First-principles data

Task: estimate the r²SCAN+rVV10 result for Hf0.5Zr0.5O2:Gd,Ge (P21/c monoclinic), Gd on 12.5% and Ge on 6.25% of cation sites, compensating vacancies on 3.12% of O sites (relaxed lattice parameters and positions (zero stress), one Hf13Zr13Gd4Ge2O62 SQS, no configurational averaging) (remark: the cell is held, and may deform if free).
Answer: effective IR-active phonon frequency 330 cm-1

Task: estimate the RPBE ΔSCF on r²SCAN+rVV10 geometries result for a B atom (in B2H6; bonded to 4 H, and to Ti of the surface) of reacted B2H6 (rearranged) on bare TiSi2 (001) substrate (C54 phase) (areal coverage of 0.64 per square nanometer) (remark: its lab check passed, but had no case like this; the thin slab distorts; the surface is metastable, as it has a lower form; other products may be lower).
Answer: BE(B 1s) relative to the Fermi edge with single-line experimental calibration 189.37 eV

Task: estimate the r²SCAN+rVV10 result for thiophene adsorbed on hydroxylated α-Al2O3(0001), with 15.3 bridging OH per nm² (coverage 0.73 per nm², intact).
Answer: sum of the net atomic Bader charges over the adsorbate 0.03 e and vacuum energy level shift on adsorption -0.02 eV

Q: What does LAK + Boltzmann transport with a constant mean free path give for breithauptite (nickel monoantimonide) (geometry optimized at the r²SCAN level) (remark: not checked against measurements)?
A: The transverse orbital magnetoresistance Δρ/ρ at Bλ = 100 T nm (averaged over three axes) is 0.75 %, the transverse orbital magnetoresistance Δρ/ρ at Bλ = 1000 T nm (averaged over three axes) is 24 %, the longitudinal orbital MR ratio [ρ(B) − ρ(0)]/ρ(0) at Bℓ = 100 T nm, three-axis mean is 0.50 % and the longitudinal orbital MR ratio [ρ(B) − ρ(0)]/ρ(0) at Bℓ = 1000 T nm, three-axis mean is 9.8 %.